compound, space group, method, width of hyperbolic range [eV], mean interband ε2 from 800 to 2500 nm
Mg8Ir2Bi3, Cmmm, r2SCAN meta-GGA, 0.00, 36
Ca2RhGa, P21/m, r2SCAN meta-GGA, 0.00, 29
NaCu4As2, R-3m, r2SCAN meta-GGA, 1.05, 7.6
LaRhIn5, P4/mmm, r2SCAN meta-GGA, 0.00, 31
ordered CrMnFeGe0.5Si0.5, P-4m2, r2SCAN meta-GGA, 0.00, 28
BaRhZnIn, R3m, r2SCAN meta-GGA, 0.00, 41
Sc2PtCu2, Immm, r2SCAN meta-GGA, 0.00, 31
Y2PtCu, Pmn2_1, r2SCAN meta-GGA, 0.00, 41